DFT results

[PBEsol] LaIrGa2 [Cmcm]: density of states within about 0.2 eV of the Fermi level = 0.691 states/eV per atom